Compound & Space group & experimental value & Functional & Theoretical bandgap energy [eV] \\
\hline
Tl2GeS3 & P-1, #2 & band gap = 2.3 eV & HSE06 & 2.19 \\